{"formula": "ZnSc2O", "sg": "R-3m", "xc": "PBEsol", "softest optical mode frequency at q = 0 (negative if unstable) [cm^-1]": 132.9}